Calculated properties

Task: estimate the vdW-DF2 result for an atomically thin sheet of HfTeSe4 (P2/m) (4-layer-thick film).
Answer: ionization energy 5.88 eV

Task: estimate the r2SCAN result for an atomically thin sheet of ZrMo2Se4Te2 (Cm) (1-layer-thick film) (remark: doubtful).
Answer: ionization energy 5.14 eV

Q: What does HSE06 give for a (11-20)-oriented RbMgCrF6 surface (P312) (5.2 Å thick)?
A: The ionization energy is 8.22 eV.

Task: estimate the HISS result for a (1 0 0)-oriented FeSbSe surface (P21/c) (11.3 Å thick).
Answer: ionization energy 5.46 eV

Task: estimate the PBEsol result for a film with its surfaces parallel to the (001) planes of HfSnO4 (about 10 Å thick, orientation given in the ordered crystal's axes, with sulfur in place of the outermost oxygen).
Answer: ionization energy 6.71 eV

Task: estimate the HSE06 result for a (0 0 1)-oriented Sr2Pb surface (Pnma) (10.1 Å thick).
Answer: ionization energy 2.69 eV

Task: estimate the HSEsol result for a film with its surfaces parallel to the (110) planes of Cs2NaScH6 (approx. thickness 9 Å, F instead of the outermost H).
Answer: ionization energy 5.94 eV

Task: estimate the v2-sregTM result for a (0 1 0)-oriented arsenopyrite-type FeAsTe surface (12.1 Å thick).
Answer: ionization energy 5.18 eV

Task: estimate the HISS result for the (010) surface of NaLi2AsO4 (Pmn21) (10.4 Å film).
Answer: ionization energy 8.14 eV

Q: What does rMS-RPBEl give for a (0 1 0)-oriented KHfO3 surface (C2/c) (11.4 Å thick)?
A: The ionization energy is 1.85 eV.

Q: What does r2SCAN give for a (0 1 0)-oriented BaMgS2 surface (Pmmn) (12.5 Å thick)?
A: The ionization energy is 4.77 eV.

Q: What does r2SCAN give for a (0 0 1)-oriented CaBiO2Cl surface (P21/m) (14.9 Å thick)?
A: The ionization energy is 5.07 eV.

Task: estimate the r2SCAN+D3(BJ)-ATM result for an atomically thin sheet of CaOCl (C2/m) (1-layer-thick film).
Answer: ionization energy 7.71 eV

Q: What does r2SCAN give for a (0 1 0)-oriented Pb3SnS4 surface (P21/m) (6.2 Å thick)?
A: The ionization energy is 4.49 eV.

Q: What does HLE16 give for the (11-20) surface of In2Al3P3Sb2 (R3m) (8.3 Å film)?
A: The ionization energy is 6.13 eV.

Task: estimate the r2SCAN result for a (0 1 0)-oriented ScVO4 surface (P2/c) (5.2 Å thick).
Answer: ionization energy 8.09 eV

Task: estimate the sX-LDA result for a (0 1 0)-oriented IrSbP surface (P21/c) (6.2 Å thick).
Answer: ionization energy 5.35 eV

Q: What does HSE12 give for the (010) surface of Cd3S2Se (Fdd2) (6.3 Å film)?
A: The ionization energy is 6.58 eV.

Task: estimate the HSE12s result for chlorine on the iodine site (next to 2 Mg and 1 Sr) in a sheet of SrMg2I6 (substitution level 1/18).
Answer: ionization energy 7.25 eV

Task: estimate the HSE06 result for an atomically thin sheet of GeBi2Se4 (R3m) (1-layer-thick film) (remark: doubtful).
Answer: ionization energy 5.12 eV

Q: What does PBEsol give for an atomically thin sheet of WMoS4?
A: The ionization energy is 5.86 eV.

Q: What does PBEsol give for the (110) surface of In3As2Sb (Cmc21) (13.0 Å film)?
A: The ionization energy is 4.82 eV.

Q: What does r2SCAN give for a (1 1 0)-oriented GaTaO4 surface (C2/m) (3.6 Å thick)?
A: The ionization energy is 7.64 eV.

Task: estimate the HSE06 result for the (11-20) surface of CsLuTe2 (P63/mmc) (11.0 Å film).
Answer: ionization energy 4.39 eV